DFT results

crystal	space group	system	functional	result
cubic Al3 Gd1	Pm3̄m	(211) surface	r²SCAN	vacuum work function 3.68 eV
hexagonal Ag1 Ge1 Sc1	P6₃/mmc	without spin polarization	r²SCAN	crystallographic density D_x 6.77 g/cm³; cohesive energy per atom 4.05 eV/atom; total density of states (TDOS) at E_F 0.128 per eV per atom
cubic Pd1 Se1 Sn1	P2₁3	(201) surface	r2SCAN+rVV10	vacuum work function 4.54 eV
Zr4C3N	R-3m	interstitial Ne	r²SCAN	interstitial neon binding energy -6.54 eV; relaxation volume Ω_rel of an interstitial neon atom 14.5 Å^3; change in total cell magnetisation on addition of one neon atom 0.00 μB
monoclinic C4 Cl4 N8 O8	P2₁/c	-	r2SCAN+rVV10	computed bandgap 1.39 eV
tetragonal Hf5 Mo1 Si4	P4/m	-	r²SCAN	average volume per atom 17.2 A^3/atom
orthorhombic Cu2 Rb1 Ta1 Te4	Ama2	-	derived from HSE06, and from the study of doping limits (r2SCAN, against HSE06's band edges)	width of the Fermi-level window between the doping limits 1.86 eV
triclinic Hf3 O8 Zr1	P1	-	evGW0	computed bandgap 6.44 eV
Cd11In(CN2)12	C2/m	(101) surface	r²SCAN	surface energy 0.27 J/m2
Pb15Zr16TaO48	P1	-	r²SCAN	crystallographic density D_x 7.86 g/cm³; formation energy ΔE_cp relative to the most competing phases 127 meV per atom; cohesive energy per atom 6.15 eV/atom; total density of states (TDOS) at E_F 0.00 per eV per atom
Zn7BeTe8O32	C2	-	r2SCANh	computed fundamental gap including spin–orbit effects 2.74 eV; crystallographic density D_x 6.31 g/cm³; formation energy ΔE_cp relative to the most competing phases 28 meV per atom
cubic Al1 Li2 Pd1	F4̄3m	(110) surface	GGA-PBEsol	surface energy 1.10 J/m2